compound	system	method	remark	result
(hexafluoroacetylacetonato)(1,5-cyclooctadiene) Cu H-loss step Cu(hfac)(cod)* → Cu(cyclo[CCH2CH2CHCHCH2CH2CH])(hfac)* + H* on Al-terminated θ-CuAl2(001) precovered with 3.8 C2H5 per nm²	1.83 nm² cell, cod: 1,5-cyclooctadiene, hfac: hexafluoroacetylacetonate	harmonic transition-state theory on optB88-vdW//rev-vdW-DF2	the same calculation in rev-vdW-DF2 missed its lab check on clean surfaces' barriers; the layer rearranges into a higher form than its reference, and a lower one may exist; an adsorbed state may be short-lived; it may split as it lands; the barrier may be too high, as the path starts above the reactants' lowest state; the surface itself rearranges; may be too fast, as any rise to the separated fragments isn't counted	log10 of the forward rate constant in s⁻¹ (200 °C) 0.3; log10 of the forward rate constant in s⁻¹ (300 °C) 2.4; log10 of the forward rate constant in s⁻¹ (400 °C) 3.9
surface reaction cyclo[CCH2CH2CHCCHCH2CH](ads) → cyclo[CCHCH2CHCCHCH2CH](ads) + H(ads) on Pt(111)	-	harmonic transition-state theory on RPBE//rev-vdW-DF2	-	log10 of the forward rate constant in s⁻¹ (200 °C) 4.4; log10 of the forward rate constant in s⁻¹ (300 °C) 5.9; log10 of the forward rate constant in s⁻¹ (400 °C) 7.0; log10 of the backward rate constant in s⁻¹ (300 °C, per site at unit coverages) 5.4
the reaction Al(CH3CH(CH2)CH3)3* + RuCl4* → Al(CH3CH(CH2)CH3)3Cl* + RuCl3* on Al-terminated RuAl(100)	-	harmonic transition-state theory on RPBE//rev-vdW-DF2	a lower minimum lies just before the saddle; further bonds break past the saddle	log10 of the forward rate constant in s⁻¹ (200 °C, per site at unit coverages) 5.3; log10 of the forward rate constant in s⁻¹ (300 °C, per site at unit coverages) 6.5; log10 of the forward rate constant in s⁻¹ (400 °C, per site at unit coverages) 7.4
elementary step Ta(CH3)(NH)Cl(ad) → Ta(NH)Cl(ad) + CH3(ad) on ε-TaN(10-11) terminated by N atoms	-	harmonic transition-state theory on RPBE//rev-vdW-DF2	-	log10 of the forward rate constant in s⁻¹ (200 °C) 5.7; log10 of the forward rate constant in s⁻¹ (300 °C) 7.0; log10 of the forward rate constant in s⁻¹ (400 °C) 8.0; log10 of the backward rate constant in s⁻¹ (300 °C, per site at unit coverages) 6.8
dissociation of adsorbed BH2OC(CH3)(CHC(CH3)(O)) into adsorbed BHOC(CH3)(CHC(CH3)(O)) and an adsorbed H atom on the (111) surface of Mo	-	harmonic transition-state theory on optB88-vdW//rev-vdW-DF2	the same calculation in rev-vdW-DF2 missed its lab check on barriers; a lower, chelated state may have been missed	log10 of the forward rate constant in s⁻¹ (200 °C) 12.7; log10 of the forward rate constant in s⁻¹ (300 °C) 12.8; log10 of the forward rate constant in s⁻¹ (400 °C) 12.8
reaction Al(N(CH3)2)(acac)* → Al(N(CH3)2)* + acac* on Al/Cu-terminated η2-CuAl(001) (axes b < c < a)	acac: acetylacetonate	harmonic transition-state theory on r²SCAN+rVV10//rev-vdW-DF2	the same calculation in rev-vdW-DF2 missed its lab check on barriers	log10 of the forward rate constant in s⁻¹ (200 °C) -7.1; log10 of the forward rate constant in s⁻¹ (300 °C) -3.2; log10 of the forward rate constant in s⁻¹ (400 °C) -0.5; log10 of the backward rate constant in s⁻¹ (300 °C, per site at unit coverages) 2.6
CH3CH(CH3)OH(ads) → CH3CH(CH3)O(ads) + H(ads) on Rh(111) at a PF3 precoverage of 3.0 nm⁻²	supercell area of 1.01 nm²	harmonic transition-state theory on optB88-vdW//rev-vdW-DF2	the same calculation in rev-vdW-DF2 missed its lab check on clean surfaces' barriers; may be too fast, as any rise to the separated fragments isn't counted	log10 of the forward rate constant in s⁻¹ (200 °C) 5.1; log10 of the forward rate constant in s⁻¹ (300 °C) 6.4; log10 of the forward rate constant in s⁻¹ (400 °C) 7.4
the reaction AlH3(N(CH3)3)* → AlH3* + N(CH3)3* on Al-terminated γ-TiAl(110) precovered with 8.8 Cl per nm²	1.37 nm² cell	harmonic transition-state theory on RPBE//rev-vdW-DF2	the surface itself rearranges; the layer rearranges into a lower form than its reference; an adsorbed state may be short-lived; it may split as it lands; the layer has a lower arrangement that the search missed; counts from the reactant's rearranged layer; the search may have missed a lower arrangement of the layer; may include a further rebuilding of the surface; the layer is metastable; only an estimate, as no saddle converged; may be too fast, as any rise to the separated fragments isn't counted	log10 of the forward rate constant in s⁻¹ (200 °C) 4.0; log10 of the forward rate constant in s⁻¹ (300 °C) 5.7; log10 of the forward rate constant in s⁻¹ (400 °C) 6.9